Simulation summary

Task: estimate the r2SCAN meta-GGA result for Ca2MgIr2 in Immm.
Answer: formation energy per atom -0.43 eV per atom

Q: What does r2SCAN+rVV10 give for Y₂SbSe in No. 123?
A: The formation energy per atom is -1.72 eV per atom.